First-principles data

Compound  System  Theory  Remark  Thermodynamically stable charge state at EF = E_VBM of orthorhombic Hf0.5Zr0.5O2 [e]  Thermodynamically stable charge state at EF = E_CBM of orthorhombic Hf0.5Zr0.5O2 [e]
oxygen at an interstitial site near the junction of orthorhombic-phase Hf0.5Zr0.5O2(100) and amorphous SiO2  0.4 Å into the orthorhombic Hf0.5Zr0.5O2 from interface 2, bonded to 1 Hf + 1 Si + 1 Zr at charge +2, bonded to 1 Hf + 1 Si + 1 Zr at charge -2  HISS  one site in one model; shallow levels aren't counted; its rebonding leaves an atom further out short of a bond; the defect moves or rebonds away from this site; its depth differs with its charge  2  -2